First-principles data

When Cr substituting for Si in SiO2 in P6322 (1 in 12) is calculated with PBEsol, the calculated energy separation between the highest filled and lowest empty states is 1.386 eV.

We ran LDA on an Al_Se× center in AlSeAt in C2/m, no. 12 (36-atom cell) and found that its calculated energy separation between the highest filled and lowest empty states is 0.181 eV.

We ran MS1 on BiSb₂Te₃ in P3̄m1, no. 164 and found that its calculated energy separation between the highest filled and lowest empty states is 0.023 eV.

We ran HSE06 on an As_O center (1-fold site) in alpha-V₂O₅ (1 in 20) and found that its calculated energy separation between the highest filled and lowest empty states is 0.000 eV, its total magnetization of the cell is 5 μ_B and its maximum local spin moment is 1.150 μ_B.